DFT results

When HfPPd (space group P-62m) is calculated with PET-OMat-S (machine-learned potential), the elastic stiffness c44 is 80.79 GPa, the Voigt-Reuss-Hill Poisson ratio ν_VRH is 0.339, the longitudinal wave velocity of the polycrystalline aggregate is 4.632 km s⁻¹, the isotropic aggregate VS is 2.285 km s⁻¹ and the Debye temperature ΘD from the average sound velocity is 304.0 K.
We ran HSE06 on Pd3Sb2 (space group Ibam) and found that its density of electronic states g(E) within roughly 0.2 eV on either side of the Fermi level is 0.330 states/eV per atom.
We ran LAK on Ca6AlSnO2 (space group Fm-3m) and found that its theoretical band gap is 0.00 eV.
We ran HSE06 on Hf5Ta4 (space group P-3m1) and found that its heat of formation is 0.20 eV per atom.